Simulation summary

| Formula | Case | Method | Remark | s-electron gain inside the atomic sphere vs. the same atom with no defect |
|---|---|---|---|---|
| amorphous oxide with a metal composition of In:Ga:Zn = 3:1:1 | In atom (with a share of the trapped electrons; neighbours O at 2.15, 2.20, 2.24, 2.27 and 2.44 Å; nearest metal In at 2.93 Å; 1.95 Å from the defect) at an O vacancy (charge 0; the missing O was bonded to 3 In and 1 Zn; nearest metals In at 2.0 Å, In at 2.1 Å, Zn at 2.5 Å, In at 2.7 Å and Zn at 2.9 Å) | r²SCAN | a learned potential made the glass; it may ionize in a larger cell | 0.10 |
| amorphous oxide with a metal composition of In:Ga:Zn = 2:1:3 | In atom (with a share of the trapped electrons; neighbours O at 2.07, 2.21, 2.34 and 2.47 Å; nearest metal In at 2.72 Å; 2.84 Å from the defect) at interstitial H (charge -1; as a hydroxyl; nearest metals Ga at 2.3 Å, Zn at 2.6 Å, Ga at 2.6 Å, In at 2.8 Å and In at 2.8 Å) | r²SCAN | a learned potential made the glass; metals trap two of the electrons, and in HSE06 such forms are almost never as stable as charge +1; includes a lasting rearrangement of the glass | 0.13 |
| amorphous Ga2O3 | Ga atom (with a share of the trapped electrons; neighbours O at 1.91, 1.95 and 2.01 Å; nearest metal Ga at 2.45 Å; 1.63 Å from the defect) at an O vacancy with one H 2.5 Å away (charge -1; as H on metal; the missing O was bonded to 3 Ga; the metals nearest to the vacant site are Ga at 1.1 Å, Ga at 1.6 Å, Ga at 2.5 Å, Ga at 3.1 Å and Ga at 3.4 Å) | r²SCAN | a learned potential made the glass; metals trap two of the electrons | 0.13 |
| amorphous oxide of In and Zn in the atomic ratio 1:2 | In atom (with a share of the trapped electrons; neighbours O at 2.16, 2.21, 2.23 and 2.26 Å; nearest metal Zn at 2.63 Å; 2.59 Å from the defect) at interstitial H (charge -1; as a hydroxyl; nearest metals Zn at 2.4 Å, Zn at 2.4 Å, Zn at 2.4 Å, Zn at 2.4 Å and In at 2.5 Å) | r²SCAN | a learned potential made the glass; it may ionize in a larger cell; metals trap two of the electrons, and in HSE06 such forms are almost never as stable as charge +1 | 0.17 |
| amorphous In-Ga oxide (In:Ga = 1:5) | Ga atom (with a share of the trapped electrons; neighbours O at 1.85, 1.91 and 1.98 Å; nearest metal Ga at 2.44 Å; 4.99 Å from the defect) at interstitial H (charge -1; as a hydroxyl; nearest metals Ga at 2.6 Å, Ga at 2.6 Å, Ga at 2.7 Å, Ga at 2.8 Å and Ga at 3.0 Å) | r²SCAN | a learned potential made the glass; metals trap two of the electrons, and in HSE06 such forms are almost never as stable as charge +1; includes a lasting rearrangement of the glass | 0.09 |
| amorphous oxide of In and Zn in the atomic ratio 2:1 | In atom (with a share of the trapped electrons; neighbours O at 2.12, 2.19, 2.23 and 2.30 Å; nearest metal In at 2.84 Å; 4.78 Å from the defect) at an O vacancy holding one H (charge -1; as H on metal; the missing O was bonded to 4 In; nearest metals In at 2.0 Å, In at 2.2 Å, In at 2.3 Å, In at 2.6 Å and Zn at 3.5 Å) | r²SCAN | a learned potential made the glass; it may ionize in a larger cell; metals trap two of the electrons, and in HSE06 such forms are almost never as stable as charge +1 | 0.13 |
| amorphous oxide with a metal composition of In:Ga:Zn = 2:1:2 | In atom (with a share of the trapped electrons; neighbours O at 2.05, 2.21 and 2.22 Å; nearest metal Zn at 2.71 Å; 3.73 Å from the defect) at interstitial H (charge -1; as a hydroxyl; nearest metals In at 2.7 Å, Zn at 2.7 Å, Zn at 2.7 Å, Ga at 2.9 Å and Zn at 3.0 Å) | r²SCAN | a learned potential made the glass; metals trap two of the electrons, and in HSE06 such forms are almost never as stable as charge +1; includes a lasting rearrangement of the glass | 0.15 |
| amorphous oxide of In and Ga in the atomic ratio 1:2 | In atom (with a share of the trapped electrons; neighbours O at 2.10, 2.10 and 2.19 Å; nearest metal Ga at 2.67 Å; 1.67 Å from the defect) at an O vacancy (charge 0; the missing O was bonded to 1 In and 2 Ga; nearest metals In at 1.7 Å, Ga at 1.8 Å, Ga at 2.8 Å, Ga at 3.1 Å and In at 3.3 Å) | r²SCAN | a learned potential made the glass; includes a lasting rearrangement of the glass | 0.15 |
| amorphous oxide with a metal composition of In:Ga:Zn = 1:3:2 | In atom (with a share of the trapped electrons; neighbours O at 2.09, 2.13 and 2.19 Å; nearest metal Zn at 2.59 Å; 1.83 Å from the defect) at an O vacancy (charge 0; the missing O was bonded to 2 In, 1 Ga and 1 Zn; nearest metals In at 1.8 Å, Zn at 1.9 Å, In at 2.3 Å, Zn at 3.2 Å and Ga at 3.2 Å) | r²SCAN | a learned potential made the glass; includes a lasting rearrangement of the glass | 0.18 |
| amorphous oxide of Ga and Zn in the atomic ratio 1:2 | Ga atom (with a share of the trapped electrons; neighbours O at 1.98, 1.98 and 2.12 Å; nearest metal Ga at 3.11 Å; 2.49 Å from the defect) at interstitial H (charge -1; as a hydroxyl; nearest metals Zn at 2.5 Å, Ga at 2.5 Å, Zn at 2.6 Å, Ga at 2.7 Å and Zn at 2.8 Å) | r²SCAN | a learned potential made the glass; it may ionize in a larger cell; metals trap two of the electrons, and in HSE06 such forms are almost never as stable as charge +1 | 0.26 |
| amorphous Ga-Zn oxide (Ga:Zn = 1:1) | Ga atom (with a share of the trapped electrons; neighbours O at 1.89 and 1.96 Å; H at 1.64 Å; nearest metal Ga at 2.49 Å; 1.23 Å from the defect) at an O vacancy holding one H (charge -1; as H on metal; the missing O was bonded to 2 Ga and 1 Zn; nearest metals Ga at 1.2 Å, Ga at 1.8 Å, Zn at 2.1 Å, Ga at 3.4 Å and Ga at 3.7 Å) | r²SCAN | a learned potential made the glass; metals trap two of the electrons | 0.11 |
| amorphous oxide of In and Zn in the atomic ratio 1:1 | In atom (with a share of the trapped electrons; neighbours O at 2.18, 2.23, 2.25 and 2.60 Å; nearest metal In at 3.07 Å; 1.58 Å from the defect) at an O vacancy with one H 2.2 Å away (charge -1; as H on metal; the missing O was bonded to 2 In and 1 Zn; the metals nearest to the vacant site are In at 1.6 Å, In at 1.8 Å, Zn at 2.3 Å, In at 3.2 Å and In at 3.3 Å) | r²SCAN | a learned potential made the glass; the structure isn't a minimum in HSE06; it may ionize in a larger cell; metals trap two of the electrons, and in HSE06 such forms are almost never as stable as charge +1 | 0.17 |